Simulation summary

Calculations on the reaction MoCp2H2 → MoH(C5H5)2* + H* (MoCp2H2 = bis(cyclopentadienyl)dihydridomolybdenum) on clean (001) surface of C54-TiSi2 (1.57 nm² periodic slab model) with r2SCAN+rVV10 (remark: the slab has a lower form) yield a dTS(Mo–H) of the bond cleaved in the reaction of 2.22 Å, a lower bound on the saddle-point imaginary frequency of 685 cm^-1 and a ΔZPE‡ relative to the separated reactants of -0.13 eV.

With optB88-vdW on rev-vdW-DF2 geometries, we obtain for an ordered monolayer of the phosphonic acid C6H7O3P (R-PO(OH)2 → RPO3H* + ½ H2, R = phenyl) on bare W(110) (remark: this kind of calculation missed its lab check) a molecular areal density of lowest energy per molecule (candidates 3.54, 4.04 and 4.72) of 4.72 molecules/nm².

With hybrid DFT (HSE06), we obtain for substitutional F on the O site in tetragonal lead titanate (#99) (Wyckoff site 1b, CN = 1 (Ti), d_avg = 1.76 Å, elemental reservoirs) (remark: not checked against measurements) a defect formation energy E^f for a mid-gap Fermi level of -1.07 eV, a stable charge state q at midgap EF of 1 e, a defect formation energy ΔHD,q (q = +1, EF = EV) of -2.64 eV and a defect formation energy ΔHD,q (q = 0, EF = EV) of -0.29 eV.

Calculations on the reaction cyclo[C(CH2CH3)(O)CHCHCHCHCH]* → PhEt* + O* on Mo(110) (PhEt: ethylbenzene) with harmonic transition-state theory on r2SCAN+rVV10//rev-vdW-DF2 (remark: the same calculation in rev-vdW-DF2 missed its lab check on barriers) yield a log10 of the forward rate coefficient in s⁻¹ at 200 °C of 12.0, a log10 of the forward rate coefficient in s⁻¹ at 300 °C of 12.2, a log10 of the forward rate coefficient in s⁻¹ at 400 °C of 12.4 and a lg(k_rev/s⁻¹) at 300 °C, site-normalised, unit coverages of -5.3.